Calculated properties

At the HSE level, orthorhombic CaMg14CrO16 in Pmmm, no. 47 shows a maximum absolute site-projected moment within Cr spheres of 3.08 Bohr magnetons.

According to HSE, monoclinic FrTiBr3 in C2/m, no. 12 has a maximum absolute site-projected moment within Ti spheres of 1.65 Bohr magnetons.

At the HSE level, monoclinic Cs3Mn4P12O36 in Cm, no. 8 shows a maximum absolute site-projected moment within Mn spheres of 4.29 Bohr magnetons.

At the HSE level, rhombohedral BaNi(CO3)2 in R-3, no. 148 shows a maximum absolute site-projected moment within Ni spheres of 1.75 Bohr magnetons.

At the HSE level, trigonal BaPtSbO6 in P312, no. 149 shows a maximum absolute site-projected moment within Pt spheres of 0.34 Bohr magnetons and a maximum absolute site-projected moment within O spheres of 0.20 Bohr magnetons.

At the HSE level, triclinic AgCu2ZrCl8 in P-1, no. 2 shows a maximum absolute site-projected moment within Cu spheres of 0.35 Bohr magnetons.

According to HSE, orthorhombic Cs2MnBr4 in Pnma, no. 62 has a maximum absolute site-projected moment within Mn spheres of 4.39 Bohr magnetons.

At the HSE level, tetragonal Mg14FeVO16 in P4/mmm, no. 123 shows a maximum absolute site-projected moment within Fe spheres of 3.44 Bohr magnetons and a maximum absolute site-projected moment within V spheres of 2.19 Bohr magnetons.

According to HSE, TlMgRuF6 in Cm has a maximum absolute site-projected moment within Ru spheres of 0.66 Bohr magnetons.

According to HSE, monoclinic CuFeAsO6 in C2/c, no. 15 has a maximum absolute site-projected moment within Fe spheres of 2.60 Bohr magnetons and a maximum absolute site-projected moment within Cu spheres of 0.79 Bohr magnetons.

According to HSE, trigonal NaCuNiF6 in P-31c, no. 163 has a maximum absolute site-projected moment within Ni spheres of 1.77 Bohr magnetons, a maximum absolute site-projected moment within Cu spheres of 1.28 Bohr magnetons and a maximum absolute site-projected moment within F spheres of 0.15 Bohr magnetons.

According to HSE, Ca2Co2B2P4O16(OH)2·4H2O in P-1 has a maximum absolute site-projected moment within Co spheres of 2.63 Bohr magnetons.

At the HSE level, Ni(NO3)2 in Pa-3 shows a maximum absolute site-projected moment within Ni spheres of 1.75 Bohr magnetons.

At the HSE level, monoclinic CaCoO3 in P2_1/m, no. 11 shows a maximum absolute site-projected moment within Co spheres of 0.96 Bohr magnetons.

According to HSE, orthorhombic Mg3ReN4 in Pmn2_1, no. 31 has a maximum absolute site-projected moment within Re spheres of 0.38 Bohr magnetons.

According to HSE, triclinic CsLiFe2Cl6 in P1, no. 1 has a maximum absolute site-projected moment within Fe spheres of 3.49 Bohr magnetons.